Simulation summary

clean Ru(0001), reaction Me* → CH2* + H* (ligand's decomposition on a metal; following CH4 → Me* + H), 1.01 nm² supercell by r2SCAN+rVV10 (remark: not checked against measurements) → reaction energy -0.21 eV
clean Cu(111), reaction C8H17S* → C8H16 + SH* at a full inhibitor layer of 1-octanethiol (bound by OctSH → C8H17S* + ½ H2; 6.1 per nm²), surface cell area 1.48 nm² by rev-vdW-DF2//r2SCAN+rVV10 (remark: r2SCAN+rVV10 missed its lab check on layers' densities and losses) → reaction energy (to the separated products) 1.90 eV
OH-terminated amorphous Al2O3 (7.2 OH nm⁻²), reaction benzotriazole → C6H4N3* + H* (by N-H scission), surface cell area 1.11 nm² by HSE06-D3(BJ)//r2SCAN+rVV10 (remark: not checked against measurements; one patch of a glass that a learned potential made; other bonds change too; the slab has a lower form) → reaction energy (from the separated reactants to the adsorbed products) -1.12 eV
the reaction TaF5* + H* → TaF4* + HF* on Si-terminated TaSi2(10-12) by optB88-vdW//rev-vdW-DF2 (remark: this method puts whole depositions too far uphill) → reaction energy (each species adsorbed separately) 1.05 eV